Li2CdPb (P-6m2); DFT (LDA); density of states within about 0.2 eV of the Fermi level: 0.464 states/eV per atom; mean Fermi velocity: 8.610 10⁵ m/s
tetragonal perovskite monostrontium ruthenate (No. 140), uniaxial [110] strain of +3%, laterally clamped; DFT (LDA); density of states within about 0.2 eV of the Fermi level: 0.710 states/eV per atom; spin polarisation near the Fermi level: -14.72 %; largest spin moment on one atom: 0.968 μB [lab value: unstrained SrRuO3 (perovskite, Pnma): ordered moment 1.4 μB (for Ru, neutron diffraction)]
ZnPbAl (P4mm); DFT (PBE) (remark: doubtful); density of states within about 0.2 eV of the Fermi level: 0.449 states/eV per atom; mean Fermi velocity: 9.808 10⁵ m/s
intermetallic ZrVMn (No. 74); DFT (PBEsol); density of states within about 0.2 eV of the Fermi level: 0.838 states/eV per atom
TiAs (P63/mmc); DFT (PBEsol); density of states within about 0.2 eV of the Fermi level: 0.454 states/eV per atom
intermetallic TaWCo6 (No. 187), (11-20) biaxial strain, ε = -0.75%; AM05; density of states within about 0.2 eV of the Fermi level: 0.961 states/eV per atom
CrBi2S2Te2, two-dimensional crystal, +1.5% in-plane biaxial strain; DFT (PBE); density of states within about 0.2 eV of the Fermi level: 0.555 states/eV per atom; spin polarisation near the Fermi level: 99.87 %; largest spin moment on one atom: 3.593 μB; energy relative to the unstrained cell: 2.652 meV/atom; mean in-plane stress, positive in tension: 1.441 N/m
intermetallic AgAu7 (No. 225); DFT (PBE); density of states within about 0.2 eV of the Fermi level: 0.320 states/eV per atom; shear modulus (Hill average): 26.19 GPa; Young's modulus (Hill average): 73.77 GPa; elastic constant C11: 154.7 GPa; elastic constant C12: 123.6 GPa; elastic constant C44: 37.16 GPa
Ba2Pd4PAs3 (P4mm), -1% biaxial strain in the (110) plane; DFT (PBE) (remark: doubtful); density of states within about 0.2 eV of the Fermi level: 0.404 states/eV per atom; energy relative to the unstrained cell: 1.127 meV/atom
intermetallic NaPt3Al (No. 191); DFT (PBE) (remark: doubtful); density of states within about 0.2 eV of the Fermi level: 0.330 states/eV per atom
Mo2N (R-3m), +3.38% shear strain between [0001] and [1-100]; RPBE; density of states within about 0.2 eV of the Fermi level: 0.563 states/eV per atom; mean Fermi velocity: 4.100 10⁵ m/s
intermetallic IrCoAgAl (No. 216), cell parameters taken from IrCoNiAl; WC; density of states within about 0.2 eV of the Fermi level: 0.872 states/eV per atom; mean Fermi velocity: 3.040 10⁵ m/s; spin polarisation near the Fermi level: -65.00 %; largest spin moment on one atom: 0.950 μB
intermetallic Ti2WAl5 (No. 25), (001) biaxial strain, ε = +2%; DFT (LDA); density of states within about 0.2 eV of the Fermi level: 0.561 states/eV per atom
intermetallic TiCo2Al2 (No. 139); DFT (LDA); density of states within about 0.2 eV of the Fermi level: 0.948 states/eV per atom; spin polarisation near the Fermi level: -20.99 %; largest spin moment on one atom: 1.206 μB
C16 Zr2Rh; DFT (LDA); density of states within about 0.2 eV of the Fermi level: 1.373 states/eV per atom
strontium lead ruthenium oxide SrPbRu2O6 (No. 121); DFT (PBE); density of states within about 0.2 eV of the Fermi level: 0.503 states/eV per atom; spin polarisation near the Fermi level: -26.80 %; largest spin moment on one atom: 1.134 μB
barium ruthenium tin oxide Ba2RuSnO6 (No. 139), cell parameters taken from Sr2RuSnO6; DFT (PBE); density of states within about 0.2 eV of the Fermi level: 0.444 states/eV per atom; spin polarisation near the Fermi level: -92.71 %; largest spin moment on one atom: 1.375 μB
intermetallic AgCu (No. 123), uniaxially strained by -3% along [001]; DFT (PBEsol); density of states within about 0.2 eV of the Fermi level: 0.293 states/eV per atom; mean Fermi velocity: 10.15 10⁵ m/s
rutile-type ruthenia; DFT (PBE); density of states within about 0.2 eV of the Fermi level: 0.571 states/eV per atom
intermetallic Mo5Ag (No. 10), uniaxially strained by +2% along [001]; DFT (PBE); density of states within about 0.2 eV of the Fermi level: 0.675 states/eV per atom; energy relative to the unstrained cell: 2.871 meV/atom; uniaxial stress, positive in tension: 2.769 GPa
AlB3N2P2 (No. 156); GFN1-xTB (tight binding); density of states within about 0.2 eV of the Fermi level: 0.188 states/eV per atom
niobium zirconium oxide NbZr2O6 (No. 71); LAK; density of states within about 0.2 eV of the Fermi level: 0.704 states/eV per atom
anti-rutile dititanium nitride; DFT (PBEsol); density of states within about 0.2 eV of the Fermi level: 0.484 states/eV per atom
Cu (Im-3m); RPBE; density of states within about 0.2 eV of the Fermi level: 0.300 states/eV per atom; mean Fermi velocity: 10.91 10⁵ m/s
intermetallic AuPd3Sn4 (No. 12); DFT (PBEsol); density of states within about 0.2 eV of the Fermi level: 0.469 states/eV per atom
PdNi3Ge2Si2 (No. 6); DFT (PBEsol); density of states within about 0.2 eV of the Fermi level: 0.313 states/eV per atom
FeCoB (Fmmm), -0.8% biaxial strain in the (100) plane; DFT (PBEsol); density of states within about 0.2 eV of the Fermi level: 0.846 states/eV per atom; spin polarisation near the Fermi level: -23.39 %; largest spin moment on one atom: 1.746 μB; energy relative to the unstrained cell: 1.909 meV/atom; mean in-plane stress, positive in tension: -4.128 GPa
cadmium tin sulfide CdSnS3 (No. 160), uniaxial [1-100] strain of +3%, laterally clamped; PBE+D3(BJ); density of states within about 0.2 eV of the Fermi level: 0.207 states/eV per atom; energy relative to the unstrained cell: 3.814 meV/atom; uniaxial stress, positive in tension: 2.163 GPa
HfMoS3Te (No. 156); r2SCAN+rVV10; density of states within about 0.2 eV of the Fermi level: 0.529 states/eV per atom
intermetallic IrNiCuAl (No. 99); SCAN; density of states within about 0.2 eV of the Fermi level: 0.618 states/eV per atom; mean Fermi velocity: 3.417 10⁵ m/s
CuSbTe2 (copper antimony ditelluride) (No. 160), P = 6 GPa; WC; density of states within about 0.2 eV of the Fermi level: 0.539 states/eV per atom; mean Fermi velocity: 6.900 10⁵ m/s
T′-La2PdO4 (No. 139); DFT (PBE) (remark: doubtful); density of states within about 0.2 eV of the Fermi level: 0.326 states/eV per atom